| Formula | Case | Theory | Remark | ⁶⁷Zn NMR quadrupolar coupling parameter C_Q [MHz] |
|---|---|---|---|---|
| amorphous InGaZnO4 of low density (5.53 g/cm³) | Zn atom (bonded to 4 O; 3.89 Å from the defect) at an O vacancy (charge 0; the missing O was bonded to 2 In and 1 Ga; nearest metals In at 1.9 Å, In at 2.0 Å, Ga at 2.9 Å, Zn at 3.9 Å and Zn at 4.0 Å) | HSE06 on r2SCAN geometries | such values missed their lab check; a learned potential made the glass | -7.4 |